DFT results

Formula; Symmetry; Case; Method; Surface formation energy [J/m²]
Cu₄Ni₃(100) surface; C2/m; slab thickness = 12.3 Å; MEAM (force field); 1.47